compound & case & method & remark & initial-state oxygen 1s core-electron binding energy minus its mean value in the film without defects [eV] & initial-state oxygen 1s core-electron binding energy minus that of the same atom without the defect [eV] \\
\hline
melt-quenched amorphous InGaZnO$_4$ (quench rate 3 K/ps) & O atom (bonded to 1 In and 2 Ga; 2.95 Å from the defect) at an O vacancy (charge +2; the missing O was bonded to 2 In, 1 Ga and 1 Zn; nearest metals In at 2.4 Å, In at 2.5 Å, Zn at 2.5 Å, Ga at 2.9 Å and Ga at 3.4 Å) & r2SCAN meta-GGA & not checked against measurements; a learned potential made the glass; without the cell's charged background, about 0.2 eV higher per unit of positive charge; with the core hole its sign may differ & 0.33 & -0.13 \\